DFT results

formula & symmetry & case & theory & result \\
\hline
InAg3 & P-3m1, #164 & neutral vacant In site (Va_In), 36-atom cell & r²SCAN & DOS near E_F (about ±0.4 eV) 0.299 states/eV per atom \\
InAlO3 & Cc & (010) surface, 12.3 Å film & GGA-PBE & VBM depth below vacuum 6.5 eV \\